First-principles data

the ordered Hg0.5Cd0.5P2(0 1 0) surface (Pc) was studied in r²SCAN, where its surface energy γ equals 0.7 J/m2.
Within r²SCAN, VW (Pm-3m) is found to have a mass per unit volume of 13.53 g/cc, an energy relative to competing phases of 3 meV/atom, an atomisation energy per atom of 6.40 eV atom⁻¹ and a density of states at the Fermi energy of 0.86 per eV per atom.
Within r²SCAN, Ca2BiScGe2O9 (P2_1/c) is found to have a volume per atom of 14 A^3/atom.
Within r²SCAN, AgUS3 (R3c) is found to have a calculated Kane energy EP of the lowest direct interband transition of 0.34 eV.
Within HSE, LiBeSb (R3m) is found to have a calculated band gap Eg of 1.4 eV.
Within phonons at Γ and the response to a field (r²SCAN), Ga4SnO8 (C2/m) is found to have a static dielectric constant used in AMSET of 9.7 and an effective polar optical phonon energy ħω_po of 71 meV.
Within r²SCAN, for the best-conducting or the mean polarisation, ordered Rb0.5Na0.5Au2 (F-43m) is found to have an energy ħω_pl of the lowest plasma resonance (highest-conductivity or mean polarisation) of 2.42 eV.
the ordered Sr0.5Ca0.5SnO3(1 0 3) surface (Pmmn) was studied in r²SCAN, where its surface energy γ equals 1.0 J/m2.
Within HSE, Pt5SeS4 (P42/m) is found to have a calculated band gap Eg of 1.6 eV.
Y3Si5 (P-62m) was studied in r²SCAN, where its magnetic moment equals 0.0 Bohr magnetons per atom.
Within HSE, chalcopyrite zinc germanium arsenide is found to have a ΔHf of -0.2 eV atom⁻¹. When ZnGeAs2 (I-42d) is measured, the formation enthalpy is -73.2 kJ/mol.
Within HSE, YBi2O4I (P4/mmm) is found to have a magnetic moment of 0.0 Bohr magnetons per atom.
CoNiBe2 (P4/mmm) was studied in r²SCAN, where its unscreened plasma frequency ωp from the r²SCAN functional equals 5.62 eV, its ρ(300 K) for 8 nm × 8 nm wire from r2SCAN equals 15.1 micro-ohm cm, its Ziman resistivity ρe-ph at T = 77 K (r²SCAN) equals 0.40 micro-ohm cm, its r2SCAN Drude scattering time τ at 300 K equals 31.3 fs, its r2SCAN relative temperature coefficient of the electron-phonon resistivity, d(ln ρ)/dT, at 300 K equals 0.435 % per K and its r2SCAN electrical resistivity anisotropy ratio (max/min) equals 1.36.
magnesium nitride (Mg3N2) (P6_3/mmc) was studied in r²SCAN, where its calculated direct gap Eg^dir equals 1.94 eV. In experiments on Mg3N2 (anti-bixbyite, Ia-3), the band gap is 2.8 eV.
Within r²SCAN, NOF3 (Pa-3) is found to have a ΔHf of -0.6 eV atom⁻¹.
Within r²SCAN+D4, the Th2Te5(0 1 0) surface (Cmcm) is found to have a surface energy γ of 0.1 J/m2.
Within r²SCAN, Ba15O14 (Fmmm) is found to have an optical transmission window width above the lowest-energy plasmon of 3.52 eV, a hyperbolic bandwidth of 0.38 eV, a C* of 7, a L* colour parameter of 38, an a* value of 0.00 and a CIELAB yellow-blue coordinate b* of -7.
Within r²SCAN, yttrium borate (YBO3) (R-3c) is found to have a modulus of elasticity in shear of 59 GPa and an elastic modulus of 157 GPa.
GaSi4As (P6_3mc) was studied in HSE06 with spin-orbit coupling where it matters, over all directions, where its effective mass of electrons equals 0.33 m0.
Y4C2F (Imma) was studied in phonons alone in r²SCAN, at 300 K, where its r2SCAN electron mean free path at 300 K, including any spin-orbit correction equals 5.0 nm and its phonon-limited electrical resistivity at 300 K equals 50.20 micro-ohm cm.
Within r²SCAN, ThZr2Pd (Cmcm) is found to have a volume per atom of 24 A^3/atom.
Pd2Bi (P6_3/mmc) was studied in r²SCAN+rVV10, where its magnetic moment equals 0.0 Bohr magnetons per atom.
Li2Cd3SiTe3S3 (P1) was studied in r²SCAN, where its ΔHf equals -0.8 eV atom⁻¹.
Within r²SCAN+rVV10, CsSrAsSe4 (P212121) (temperature: 300) is found to have a largest eigenvalue of κ_lat (r2SCAN, phonon BTE, T = 300 K) of 0.51 W/m·K, a Tr(κL)/3 of the isotopically pure material at 300 K (BTE, r2SCAN functional) of 0.38 W/m·K, a relative weight of four-phonon processes in the scattering of heat-conducting phonons at 300 K (r2SCAN Boltzmann transport) of 14.9 %, a κ-weighted median phonon MFP (r2SCAN, BTE, 300 K) of 8.9 nm, a lattice thermal conductivity κa at 300 K from r2SCAN BTE calculations of 0.25 W/m·K and a lattice thermal conductivity along the b axis at 300 K (BTE, r2SCAN) of 0.51 W/m·K.